First-principles data

| Crystal | Case | Functional | Remark | σ[ε(+2/+1)] over sites, level referenced to the VBM [eV] | σ[ε(+1/0)] over sites, level referenced to the VBM [eV] | σ[ε(+2/0)] over sites, level referenced to the VBM [eV] |
|---|---|---|---|---|---|---|
| a-InGaZnO4 | holes trapped by the film itself | hybrid DFT (HSE06) | this method failed its lab check; a learned potential made the glass | 0.34 | 0.11 | 0.18 |